First-principles data

We ran r2SCAN+rVV10 on orthorhombic Hg2 Sc7 Te2 (Imm2) and found that its E_form is -0.71 eV atom⁻¹.
When monoclinic Hf1 Te3 (P21/m) is calculated with DFT-LDA, the E_form is -0.64 eV atom⁻¹.
We ran r2SCAN meta-GGA on orthorhombic Au5 Ga2 (Pnma) and found that its E_form is -0.11 eV atom⁻¹.
When trigonal Hf1 Li6 N6 Zr2 (P-31m) is calculated with r2SCAN meta-GGA, the E_form is -1.33 eV atom⁻¹.